{"compound": "SiH3 on Ni-terminated δ-Ni2Si(100), indexed with b < a < c", "method": "rev-vdW-DF2", "shortest bond from adsorbate Si to surface Ni [Å]": 2.25, "shortest bond from adsorbate H to surface Ni [Å]": 1.64, "longest Si-H bond length within the adsorbate [Å]": 1.66}
{"compound": "SiF4 on clean NiAl(110)", "system": "coverage 1.08 per nm², intact", "method": "r²SCAN+rVV10", "remark": "partly dissociated, with a bond stretched by over 18%", "shortest bond from adsorbate Si to surface Ni [Å]": 2.20, "shortest bond from adsorbate F to surface Al [Å]": 1.82, "largest change in Si-F bond length on adsorption [Å]": 0.371}